First-principles data

When a shorted capacitor of polar (Pca21) Hf0.5Zr0.5O2 (001) between Si-ended CoSi2(001) electrodes (8 cation planes thick, ordered alloy, fluorite-type CoSi2 strained to fit the film, abrupt single-domain model, polarization counted from cubic fluorite, with 1/2 O removed and 1/2 F added for each outermost cation at its top interface, polarized away from the top interface, at the interface that the polarization points away from) is calculated with r2SCAN+rVV10 (remark: not checked against measurements; the electrode is strained by up to 5.1%), the areal density of O(film)–Si(electrode) contacts is 3.8 per nm², the shortest contact distance between film O and electrode Si atoms is 1.70 Å, the mean separation of film O and electrode Si atoms in contact across the interface is 1.70 Å, the areal density of F(film)–Si(electrode) contacts is 3.8 per nm², the shortest contact distance between film F and electrode Si atoms is 1.85 Å and the mean separation of film F and electrode Si atoms in contact across the interface is 1.85 Å.